* NbSTe (space group R3m), 2D form, 3 layers: PBEsol mean density of states in a window of roughly ±0.2 eV centred on E<sub>F</sub> 1.068 states/eV per atom
* Ga<sub>3</sub>Al<sub>3</sub>P<sub>2</sub>As<sub>4</sub> (space group P3m1), Si-on-Ga substitution (site 1 of 3), 16.7% Si: PBEsol cell length a 3.963 Å, c 19.31 Å, average bond length at the dopant site (4 nearest neighbors) 2.361 Å, relative change in mean atomic volume -0.192 %